DFT results

Crystal	System	Functional	Remark	Shortest bond from adsorbate Br to surface Ta [Å]	Shortest bond from adsorbate Si to surface N [Å]	Largest change in Br–Si bond distance upon adsorption [Å]
SiBr4 adsorbed on bare cubic TaN(100), distorted	coverage 0.65 per nm², intact	r2SCAN+rVV10	partly dissociated, with a bond stretched by over 18%; the thin slab distorts; the surface is metastable, as it has a lower form; at best metastable, as a reacted form is lower in r2SCAN+rVV10	2.64	1.84	0.557